Calculated properties

the gas-phase dissociative ionization e⁻ + TiCl4(OH2) → TiCl3(OH2) + Cl⁺ + 2 e⁻
functional: CCSD(T)//ωB97X-D3(BJ)
remark: not checked against measurements; some of this molecule's thresholds have a large triples correction
reaction threshold energy from thermochemistry at 0 K: 16.24 eV

Si(110) with a single hydrogen atom chemisorbed on each first-layer silicon atom, etch step (*Si)(*SiH)2Si• + COF2(g) → (*Si)(*SiH)2SiF + COF(g) (the dangling bond taking F from COF2), A_cell = 1.25 nm²
functional: r²SCAN+rVV10
Si-F distance at the transition state (a bond that the reaction forms): 2.10 Å
scissile F–C bond length in the transition structure: 1.54 Å
lower limit of the transition-state imaginary vibrational frequency: 672 cm⁻¹

adsorbate-free InSb(110), neutral Si atom on Sb's site, in-plane supercell area 1.80 nm²
functional: RPBE//r²SCAN+rVV10
remark: r2SCAN+rVV10 missed its lab check
E_seg(6→surface), negative = favourable: 0.55 eV
E_seg (layer 6 → layer 2), negative if favorable: 0.06 eV
energy change on moving the atom from the sixth layer to the third layer: 0.09 eV
segregation energy from layer 6 to layer 4, negative if favorable: 0.01 eV

Si diffusion along the (21-31) twin boundary in hcp Ru
functional: r2SCAN
remark: this method missed its lab check
activation enthalpy of diffusion in the [-12-1-3] direction, including any defect formation enthalpy: 2.10 eV
activation energy including any defect formation (in the plane, perpendicular to [-12-1-3]): 2.61 eV
activation energy in the easiest direction minus the bulk value: -2.22 eV
lowest grain-boundary diffusion activation energy relative to bulk, including the segregation energy: -3.35 eV